Calculated properties

| Compound | Space group | Case | Method | Remark | Result |
|---|---|---|---|---|---|
| pristine Ir(111) | - | O atom (in C3NiO3; bonded to C; O-C 1.16 Å; one of 2 alike) of the adsorbed product of the step Ni(CO)4 → Ni(CO)3* + CO*, adsorption density 0.98 nm⁻² | r2SCAN ΔSCF on r2SCAN+rVV10 geometries | its lab check passed, but had no case like this; the product may have lower forms | binding energy of the O 1s photoemission line (zero at the Fermi level, calibrated using one measured line) 531.29 eV |
| monoclinic HfO2 | - | defect pair of substitutional silicon on the hafnium site and substitutional silicon on the hafnium site, total magnetic moment 1 μB for q = +1 and 0 μB for q = 0 | DD-r2SCAN | from an extrapolated curve; such values missed their lab check | relaxation energy in charge state +1, from the equilibrium geometry of charge state 0 1.36 eV; S (q = +1, from the q = 0 geometry) 42 |
| C | Fd-3m | magnesium-vacancy complex, total magnetic moment 3 μB for q = -1 and 2 μB for q = -2 | HISS | the spin is unsure; such values missed their lab check | relaxation energy in charge state -1, from the equilibrium geometry of charge state -2 0.21 eV; S (q = -1, from the q = -2 geometry) 3.3; accepting-mode phonon energy ħΩ for charge state -1, along the -1/-2 configuration coordinate 62 meV; relaxation energy in charge state -2, from the equilibrium geometry of charge state -1 0.19 eV; S (q = -2, from the q = -1 geometry) 3.0; accepting-mode phonon energy ħΩ for charge state -2, along the -1/-2 configuration coordinate 62 meV |
| baddeleyite (ZrO2) | - | defect pair of substitutional tantalum on the zirconium site and substitutional aluminum on the zirconium site, charge -1, spin 1/2, about C1 symmetry, nucleus: Ta with 7 O at 2.02 to 2.23 Å, part of the defect and with the most spin | HSE06 | transition-metal guests' couplings missed their lab check; the orbital term is left out, and may be large; the isotropic part lacks core polarization; in a test radical the isotropic part was over 25% off the all-electron value | A_dip(¹⁸¹Ta) (A∥ = A_iso + 2A_dip) 71.6 MHz |
| gaseous BH2(NEtMe) | - | name: (ethylmethylamino)borane | G0W0@ωB97X-D3(BJ)//ωB97X-D3(BJ) | not checked against measurements | binding energy of occupied level 11, counted from the highest, with levels of like energy grouped 20.3 eV; binding energy of occupied level 12, counted from the highest, with levels of like energy grouped 22.4 eV; binding energy of occupied level 13, counted from the highest, with levels of like energy grouped 24.3 eV; binding energy of occupied level 14, counted from the highest, with levels of like energy grouped 28.4 eV |
| reaction Ni(iPr-amd)2* → Ni(CH3CH(CH3)NC(CH2)NCH(CH3)CH3)(iPr-amd)* + H* on Ni/Si-terminated NiSi(111) precovered with 7.8 Ni per nm² | - | 1.54 nm² cell, iPr-amd: N,N'-diisopropylacetamidinate | rev-vdW-DF2 | this method missed its lab check on clean surfaces' barriers; the surface itself rearranges; close to its periodic image, so may depend on the cell's size; the clean surface was searched harder than the layer; it binds differently on the clean surface | ΔE_TS relative to the clean surface (gas-phase reference for both) -1.17 eV |
| N on O's site near the interface of SiO2 on Si(001) | - | 5.5 Å from interface 2 in a-SiO2, coordinated by 2 Si | HSE06 | one site in one model; this method missed its lab check | energy of the 0/-1 charge transition level above the valence-band maximum of silicon 0.07 eV; trap level depth E_c − E_t for the 0/-1 transition, relative to E_c of silicon 1.06 eV; thermodynamic transition level ε(0/-1) relative to the valence band maximum of amorphous SiO2 3.83 eV; energy from the 0/-1 transition level up to the amorphous SiO2 CBM 3.64 eV |
| amorphous oxide with a metal composition of In:Ga:Zn = 4:1:1 | - | In atom (bonded to 5 O; 3.95 Å from the defect) at an O vacancy holding two H (charge +2; as one H on metal and a hydroxyl; the missing O was bonded to 3 In; nearest metals In at 2.1 Å, In at 2.1 Å, In at 2.2 Å, In at 3.0 Å and In at 3.5 Å) | r²SCAN | such values missed their lab check, which had only other elements; a learned potential made the glass; the structure isn't a minimum in HSE06; the sign means little, as η is near 1 | ¹¹⁵In NQCC (C_Q) 174 MHz; electric field gradient asymmetry parameter 0.96 |